With harmonic transition-state theory on RPBE//rev-vdW-DF2, we obtain for the reaction AlH3F* + RuF4* → RuHF4* + AlH2F* on Al-terminated RuAl(100) (remark: the barrier may be too low, as DFT didn't follow the whole path) a log10 of the forward rate constant in s⁻¹ (200 °C, per site at unit coverages) of -6.3, a log10 of the forward rate constant in s⁻¹ (300 °C, per site at unit coverages) of -2.8, a log10 of the forward rate constant in s⁻¹ (400 °C, per site at unit coverages) of -0.4 and a log10 of the backward rate constant in s⁻¹ (300 °C, per site at unit coverages) of 3.5.

With harmonic transition-state theory on optB88-vdW//rev-vdW-DF2, we obtain for the reaction Mo(CH2CHCH2)Cp(CO)2* + O* → Mo(CH2CHCH)Cp(CO)2* + OH* on Mo(110) (remark: the same calculation in rev-vdW-DF2 missed its lab check on barriers) a log10 of the forward rate constant in s⁻¹ (200 °C, per site at unit coverages) of -3.9, a log10 of the forward rate constant in s⁻¹ (300 °C, per site at unit coverages) of -0.9, a log10 of the forward rate constant in s⁻¹ (400 °C, per site at unit coverages) of 1.2 and a log10 of the backward rate constant in s⁻¹ (300 °C, per site at unit coverages) of -1.3.

With harmonic transition-state theory on optB88-vdW//rev-vdW-DF2, we obtain for the reaction Ir(acac)(CO)2* → Ir(CO)2* + acac* on Al/Ir-terminated IrAl(110) (acac: acetylacetonate) (remark: the same calculation in rev-vdW-DF2 missed its lab check on barriers; DFT didn't follow the whole path) a log10 of the forward rate constant in s⁻¹ (200 °C) of 2.3, a log10 of the forward rate constant in s⁻¹ (300 °C) of 3.9, a log10 of the forward rate constant in s⁻¹ (400 °C) of 5.0, a log10 of the backward rate constant in s⁻¹ (300 °C, per site at unit coverages) of -0.7 and a log10 of the reaction probability per collision from the gas (300 °C) of 0.0.

With harmonic transition-state theory on RPBE//rev-vdW-DF2, we obtain for SiHF₂_ads → SiF₂_ads + H_ads on silicon-terminated TiSi₂(111) with the C54 structure a log10 of the forward rate constant in s⁻¹ (200 °C) of 10.5, a log10 of the forward rate constant in s⁻¹ (300 °C) of 10.8, a log10 of the forward rate constant in s⁻¹ (400 °C) of 11.0 and a log10 of the backward rate constant in s⁻¹ (300 °C, per site at unit coverages) of 10.3.

Calculations on the reaction Ti(N(CH3)2)2(NH2)(Cp)* → Ti(N(CH3)2)2Cp(NH)* + H* on N/Ti-terminated TiN(100) with harmonic transition-state theory on rev-vdW-DF2 (remark: this method missed its lab check on barriers) yield a log10 of the forward rate constant in s⁻¹ (200 °C) of 2.4, a log10 of the forward rate constant in s⁻¹ (300 °C) of 4.3, a log10 of the forward rate constant in s⁻¹ (400 °C) of 5.6 and a log10 of the backward rate constant in s⁻¹ (300 °C, per site at unit coverages) of 6.3.

With harmonic transition-state theory on RPBE//rev-vdW-DF2, we obtain for the reaction RuCl2* + H* → RuCl* + HCl* on Ru(0001) (remark: only an estimate, as no saddle converged) a log10 of the forward rate constant in s⁻¹ (200 °C, per site at unit coverages) of 0.9, a log10 of the forward rate constant in s⁻¹ (300 °C, per site at unit coverages) of 3.5, a log10 of the forward rate constant in s⁻¹ (400 °C, per site at unit coverages) of 5.3 and a log10 of the backward rate constant in s⁻¹ (300 °C, per site at unit coverages) of 13.1.

Calculations on the reaction Ir(acac)(CO)2* + O* → Ir(CO)2* + CH3C(O)2CHC(CH3)O* on Ir(111) (acac: acetylacetonate) with harmonic transition-state theory on RPBE//rev-vdW-DF2 (remark: the path may rise further; only an estimate, as no saddle converged) yield a log10 of the forward rate constant in s⁻¹ (200 °C, per site at unit coverages) of -10.8, a log10 of the forward rate constant in s⁻¹ (300 °C, per site at unit coverages) of -6.6, a log10 of the forward rate constant in s⁻¹ (400 °C, per site at unit coverages) of -3.6 and a log10 of the backward rate constant in s⁻¹ (300 °C, per site at unit coverages) of -1.3.

With harmonic transition-state theory on RPBE//rev-vdW-DF2, we obtain for the reaction SiH2I* → SiHI* + H* on Si-terminated TiSi(210) (axes b < c < a) a log10 of the forward rate constant in s⁻¹ (200 °C) of 8.9, a log10 of the forward rate constant in s⁻¹ (300 °C) of 9.6, a log10 of the forward rate constant in s⁻¹ (400 °C) of 10.1 and a log10 of the backward rate constant in s⁻¹ (300 °C, per site at unit coverages) of 11.1.

Calculations on the surface reaction SiH₄(ads) + Cl(ads) → SiH₃(ads) + HCl(ads) on Cu(111) with harmonic transition-state theory on r2SCAN+rVV10//rev-vdW-DF2 (remark: the same calculation in rev-vdW-DF2 missed its lab check on barriers) yield a log10 of the forward rate constant in s⁻¹ (200 °C, per site at unit coverages) of 3.0, a log10 of the forward rate constant in s⁻¹ (300 °C, per site at unit coverages) of 4.7, a log10 of the forward rate constant in s⁻¹ (400 °C, per site at unit coverages) of 6.0 and a log10 of the backward rate constant in s⁻¹ (300 °C, per site at unit coverages) of 11.1.

Calculations on the elementary step Ta(NH₂)I₄* → Ta(NH)I₄* + H* on the N-terminated (10-11) surface of ε-phase TaN with harmonic transition-state theory on rev-vdW-DF2 (remark: this method missed its lab check on barriers; the barrier may be far too high, as the path may not begin at the reactant's lowest pose) yield a log10 of the forward rate constant in s⁻¹ (200 °C) of 3.2, a log10 of the forward rate constant in s⁻¹ (300 °C) of 4.8, a log10 of the forward rate constant in s⁻¹ (400 °C) of 6.0 and a log10 of the backward rate constant in s⁻¹ (300 °C, per site at unit coverages) of -4.8.

With harmonic transition-state theory on optB88-vdW//rev-vdW-DF2, we obtain for the dissociation of adsorbed SiH₃SiH₂SiH₂ into adsorbed SiH₃SiH₂ and adsorbed SiH₂ on the Ru/Si-terminated (110) surface of CsCl-type RuSi (remark: the same calculation in rev-vdW-DF2 missed its lab check on barriers; an adsorbate has partly split; the barrier may be too low, as DFT didn't follow the whole path) a log10 of the forward rate constant in s⁻¹ (200 °C) of 5.1, a log10 of the forward rate constant in s⁻¹ (300 °C) of 6.5 and a log10 of the forward rate constant in s⁻¹ (400 °C) of 7.5.

Calculations on decomposition of adsorbed CH₃NH₂ to adsorbed CH₃ and adsorbed NH₂ on Al/Ni-terminated NiAl(110) with harmonic transition-state theory on optB88-vdW//rev-vdW-DF2 (remark: the same calculation in rev-vdW-DF2 missed its lab check on barriers) yield a log10 of the forward rate constant in s⁻¹ (200 °C) of -6.5, a log10 of the forward rate constant in s⁻¹ (300 °C) of -2.8, a log10 of the forward rate constant in s⁻¹ (400 °C) of -0.2, a log10 of the backward rate constant in s⁻¹ (300 °C, per site at unit coverages) of -0.3 and a log10 of the reaction probability per collision from the gas (300 °C) of -10.3.

With harmonic transition-state theory on optB88-vdW//rev-vdW-DF2, we obtain for the reaction HCN* → CN* + H* on Ni/Si-terminated NiSi(111) (remark: the same calculation in rev-vdW-DF2 missed its lab check on barriers) a log10 of the forward rate constant in s⁻¹ (200 °C) of -0.3, a log10 of the forward rate constant in s⁻¹ (300 °C) of 2.1, a log10 of the forward rate constant in s⁻¹ (400 °C) of 3.9, a log10 of the backward rate constant in s⁻¹ (300 °C, per site at unit coverages) of 3.2 and a log10 of the reaction probability per collision from the gas (300 °C) of 0.0.

Calculations on Nb(N(CH₃)₂)5* → Nb(N(CH₃)₂)4* + N(CH₃)₂* on the Si-terminated NbSi₂(10-12) surface with harmonic transition-state theory on r2SCAN+rVV10//rev-vdW-DF2 (remark: the same calculation in rev-vdW-DF2 missed its lab check on barriers; an earlier saddle may be higher) yield a log10 of the forward rate constant in s⁻¹ (200 °C) of 8.2, a log10 of the forward rate constant in s⁻¹ (300 °C) of 8.5, a log10 of the forward rate constant in s⁻¹ (400 °C) of 8.8, a log10 of the backward rate constant in s⁻¹ (300 °C, per site at unit coverages) of -10.9 and a log10 of the reaction probability per collision from the gas (300 °C) of -1.6.

Calculations on the surface reaction Al(CH₃CH(CH₂)CH₃)2Br(ads) → Al(CH₃CH(CH₂)CH₃)Br(ads) + CH₃CH(CH₂)CH₃(ads) on Al₃Ti(110) with Al termination with harmonic transition-state theory on optB88-vdW//rev-vdW-DF2 (remark: the same calculation in rev-vdW-DF2 missed its lab check on barriers; no saddle, as the path falls straight to the products) yield a log10 of the forward rate constant in s⁻¹ (200 °C) of 13.0, a log10 of the forward rate constant in s⁻¹ (300 °C) of 13.1, a log10 of the forward rate constant in s⁻¹ (400 °C) of 13.1, a log10 of the backward rate constant in s⁻¹ (300 °C, per site at unit coverages) of 9.3 and a log10 of the reaction probability per collision from the gas (300 °C) of 0.0.

Calculations on the reaction Ni(tmeda)Cl* → NiCl* + tmeda* on Si-terminated NiSi2(111) (tmeda: tetramethylethylenediamine) with harmonic transition-state theory on r2SCAN+rVV10//rev-vdW-DF2 (remark: the same calculation in rev-vdW-DF2 missed its lab check on barriers; the barrier may be far too high, as the path may not begin at the reactant's lowest pose) yield a log10 of the forward rate constant in s⁻¹ (200 °C) of 5.1, a log10 of the forward rate constant in s⁻¹ (300 °C) of 6.4, a log10 of the forward rate constant in s⁻¹ (400 °C) of 7.3 and a log10 of the backward rate constant in s⁻¹ (300 °C, per site at unit coverages) of 4.7.

Calculations on detachment of CH₂CHCCH₂ from surface-bound Rh(CH₂CHCCH₂), with both CH₂CHCCH₂ and Rh staying adsorbed, on Rh(111) with harmonic transition-state theory on optB88-vdW//rev-vdW-DF2 (remark: the same calculation in rev-vdW-DF2 missed its lab check on barriers; the saddle has no imaginary mode on a rigid slab) yield a log10 of the forward rate constant in s⁻¹ (200 °C) of 9.2, a log10 of the forward rate constant in s⁻¹ (300 °C) of 9.8, a log10 of the forward rate constant in s⁻¹ (400 °C) of 10.2 and a log10 of the backward rate constant in s⁻¹ (300 °C, per site at unit coverages) of 11.7.

With harmonic transition-state theory on RPBE//rev-vdW-DF2, we obtain for the decomposition of chemisorbed or physisorbed CH₂N to surface-bound CH₂ and N on Co/Si-terminated CoSi(100) a log10 of the forward rate constant in s⁻¹ (200 °C) of -2.6, a log10 of the forward rate constant in s⁻¹ (300 °C) of 0.2, a log10 of the forward rate constant in s⁻¹ (400 °C) of 2.2 and a log10 of the backward rate constant in s⁻¹ (300 °C, per site at unit coverages) of 3.0.

With harmonic transition-state theory on rev-vdW-DF2, we obtain for the reaction CHOH* → CH* + OH* on Co(0001) (remark: this method missed its lab check on barriers) a log10 of the forward rate constant in s⁻¹ (200 °C) of 6.9, a log10 of the forward rate constant in s⁻¹ (300 °C) of 8.0, a log10 of the forward rate constant in s⁻¹ (400 °C) of 8.8 and a log10 of the backward rate constant in s⁻¹ (300 °C, per site at unit coverages) of -0.6.

Calculations on the reaction I2* → 2 I* on Al-terminated γ-TiAl(110) with harmonic transition-state theory on r2SCAN+rVV10//rev-vdW-DF2 (remark: the same calculation in rev-vdW-DF2 missed its lab check on barriers; the saddle is mainly another motion than the bond's breaking; the slab's lower magnetic state isn't used) yield a log10 of the forward rate constant in s⁻¹ (200 °C) of 10.3, a log10 of the forward rate constant in s⁻¹ (300 °C) of 10.6, a log10 of the forward rate constant in s⁻¹ (400 °C) of 10.9, a log10 of the backward rate constant in s⁻¹ (300 °C, per site at unit coverages) of -5.1 and a log10 of the reaction probability per collision from the gas (300 °C) of 0.0.

With harmonic transition-state theory on optB88-vdW//rev-vdW-DF2, we obtain for surface decomposition of CH₃C* to CH₂C* + H* on the Al termination of Al₃Ta(110) (remark: the same calculation in rev-vdW-DF2 missed its lab check on barriers) a log10 of the forward rate constant in s⁻¹ (200 °C) of 1.2, a log10 of the forward rate constant in s⁻¹ (300 °C) of 3.2, a log10 of the forward rate constant in s⁻¹ (400 °C) of 4.6 and a log10 of the backward rate constant in s⁻¹ (300 °C, per site at unit coverages) of 7.0.

With harmonic transition-state theory on r2SCAN+rVV10//rev-vdW-DF2, we obtain for the reaction SiCl3N(CH3)2* → SiCl2N(CH3)2* + Cl* on Si-terminated hexagonal MoSi2(10-11) (remark: the same calculation in rev-vdW-DF2 missed its lab check on barriers; the saddle is mainly another motion than the bond's breaking) a log10 of the forward rate constant in s⁻¹ (200 °C) of 3.0, a log10 of the forward rate constant in s⁻¹ (300 °C) of 4.4, a log10 of the forward rate constant in s⁻¹ (400 °C) of 5.4, a log10 of the backward rate constant in s⁻¹ (300 °C, per site at unit coverages) of -5.0 and a log10 of the reaction probability per collision from the gas (300 °C) of -7.5.

Calculations on the reaction CH2NCH* → CH2N* + CH* on Al-terminated θ-CuAl2(001) with harmonic transition-state theory on rev-vdW-DF2 (remark: this method missed its lab check on barriers) yield a log10 of the forward rate constant in s⁻¹ (200 °C) of -0.2, a log10 of the forward rate constant in s⁻¹ (300 °C) of 2.1, a log10 of the forward rate constant in s⁻¹ (400 °C) of 3.7 and a log10 of the backward rate constant in s⁻¹ (300 °C, per site at unit coverages) of -5.2.

With harmonic transition-state theory on rev-vdW-DF2, we obtain for Mo(NH)Br₃* decomposition to Mo(NH)Br₂* + Br* over Mo/N-terminated β-Mo₂N(001) (remark: this method missed its lab check on barriers; the program warned about an electronic state) a log10 of the forward rate constant in s⁻¹ (200 °C) of 10.1, a log10 of the forward rate constant in s⁻¹ (300 °C) of 10.6, a log10 of the forward rate constant in s⁻¹ (400 °C) of 10.9 and a log10 of the backward rate constant in s⁻¹ (300 °C, per site at unit coverages) of 10.3.